Computed values

PBEsol gives InAlNSb (space group P3m1, trigonal) a V/N of 21.2 Å^3/atom. PBE+D3(BJ) gives Hf2SSe2Te (space group Pm, monoclinic) an a-axis length of 6.288 Å, a unit-cell edge length b of 3.720 Å, a lattice constant c of 6.446 Å, a crystallographic density D_x of 7.430 g cm⁻³, an average nearest-neighbor distance of 2.631 Å and a conventional unit cell angle β of 90.72 degrees. WC gives S substituting for N (next to 1 Al and 5 Sc) in Sc3AlN4 (space group I4/mmm) (1 in 16) (remark: doubtful: it includes the strain energy of another functional's geometry) a substitution energy E_sub of 2.14 eV. PBE gives a LaScSi(100) slab (space group I4/mmm, tetragonal) (8.7 Å thick) an average nearest-neighbor distance of 2.890 Å, a separation of the film's two opposite outermost atomic planes of 7.218 Å and a shortest nearest-neighbor distance of 2.741 Å. PBE predicts that In2CO (space group P3m1, trigonal) has an incompressibility of 96 GPa. SevenNet-0 (machine-learned potential) gives a CaBeTiPb2(100) slab (space group P4/nmm, tetragonal) (4.5 Å thick) a surface energy σ of 0.59 J m-2. r2SCAN predicts that an Al3PAs2(11-20) slab (space group P3m1, trigonal) (7.9 Å thick) has a surface energy σ of 0.89 J m-2. PBE predicts that the neutral point defect Pt_P in BaPtP (space group P213, cubic) (24 atoms per supercell) has a DOS near E_F (about ±0.4 eV) of 0.390 states/eV per atom.